Simulation summary

Crystal & Symmetry & System & Theory & Remark & HSE06 trap depth of the deepest defect level, relative to the nearest band edge [eV] & Cl donor level below the conduction band minimum (HSE06) [eV] \\
\hline
Bi3InSe6 & R3m & Cl on Se's site & a hydrogen-like model (on r2SCAN+rVV10's band mass) & a hydrogen-like estimate & 0.00 & 0.00 \\